DFT results

Nb diffusion in bulk hcp Ru / RPBE (remark: the same calculation in r2SCAN missed its lab check) / migration barrier of the pair of substitutional Nb and a vacancy on Ru sites: 2.18 eV